rhombohedral Bi2Se3 [R-3m], -3% uniaxial strain along [0001] by r²SCAN+D3(BJ) -> lowest optical phonon frequency at Γ (imaginary shown as negative) 41.72 1/cm